Computed values

We ran GGA-PBEsol on neutral antisite Al on the Au sublattice in hexagonal HfAuAl [P-6m2, No. 187] (36-site supercell, all Δμ = 0 relative to the elemental phases) and found that its defect formation energy is 0.5 eV.